First-principles data

With MACE-MPA-0 (machine-learned potential), we obtain for PbCdSn4S6 in No. 10 a G_H of 18.56 GPa, a VRH-averaged elastic modulus E of 50.00 GPa, a Hill-averaged Poisson ratio of 0.347, a speed of sound (longitudinal, polycrystalline) of 3.783 km/s, a transverse acoustic velocity v_T in polycrystalline form of 1.832 km/s and a Θ_D (elastic) of 210.5 K. Calculations on Zr4GeC2Se in No. 187 with MACE-MPA-0 (machine-learned potential) yield a G_H of 83.80 GPa, a VRH-averaged elastic modulus E of 211.7 GPa, a c11 of 255.3 GPa, a c12 of 87.58 GPa, a c13 of 105.4 GPa and a c33 of 231.9 GPa. With r2SCAN+D3(BJ), we obtain for Sb4Se3 in No. 166 a G_H of 21.45 GPa, a VRH-averaged elastic modulus E of 53.72 GPa, a c11 of 91.27 GPa, a c12 of 27.76 GPa, a c13 of 25.60 GPa and a c33 of 31.81 GPa. Calculations on CaPd5AlGa in I4mm with PET-OMat-S (machine-learned potential) yield a G_H of 44.75 GPa, a VRH-averaged elastic modulus E of 118.2 GPa, a c11 of 165.8 GPa, a c12 of 76.87 GPa, a c13 of 89.47 GPa and a c33 of 146.7 GPa. Calculations on RuPt2Ni2Al5 in P4mm with PET-OMat-S (machine-learned potential) yield a G_H of 63.67 GPa, a VRH-averaged elastic modulus E of 170.2 GPa, a c11 of 211.7 GPa, a c12 of 145.7 GPa, a c13 of 154.9 GPa and a c33 of 236.4 GPa. With DFT-PBEsol, we obtain for TlHBr2 in No. 140 a G_H of 7.19 GPa, a VRH-averaged elastic modulus E of 19.08 GPa, a c11 of 31.24 GPa, a c12 of 18.98 GPa and a c13 of 13.84 GPa. Calculations on AgReO4 in No. 110 with DFT-PBEsol yield a G_H of 7.15 GPa, a VRH-averaged elastic modulus E of 19.85 GPa, a c11 of 32.75 GPa, a c12 of 17.55 GPa and a c13 of 34.53 GPa. With DFT-r2SCAN, we obtain for TiFe2Si in No. 225 a G_H of 170.4 GPa, a VRH-averaged elastic modulus E of 417.2 GPa, a c11 of 491.5 GPa, a c12 of 132.4 GPa and a c44 of 164.5 GPa. With PET-OMat-S (machine-learned potential), we obtain for Ga5Al3P6As2 in Cm a G_H of 45.87 GPa, a VRH-averaged elastic modulus E of 114.0 GPa, a Hill-averaged Poisson ratio of 0.243, a hardness (Vickers, empirical estimate) of 6.927 GPa, a speed of sound (longitudinal, polycrystalline) of 6.049 km/s and a transverse acoustic velocity v_T in polycrystalline form of 3.526 km/s. Calculations on Sc3Ni2Hg in No. 123 with PET-OMat-S (machine-learned potential) yield a G_H of 42.37 GPa, a VRH-averaged elastic modulus E of 110.4 GPa, a c11 of 148.4 GPa, a c12 of 65.04 GPa, a c13 of 66.41 GPa and a c33 of 146.1 GPa. With DFT-PBEsol, we obtain for Sc2YAlN4 in No. 8 a G_H of 122.3 GPa, a VRH-averaged elastic modulus E of 300.3 GPa, a Hill-averaged Poisson ratio of 0.228, a speed of sound (longitudinal, polycrystalline) of 8.527 km/s and a transverse acoustic velocity v_T in polycrystalline form of 5.063 km/s. Calculations on CoAlF6 in No. 148 with PET-OMat-S (machine-learned potential) yield a G_H of 39.26 GPa, a VRH-averaged elastic modulus E of 85.22 GPa, a c11 of 80.78 GPa, a c12 of -18.26 GPa, a c13 of 26.71 GPa and a c33 of 105.5 GPa.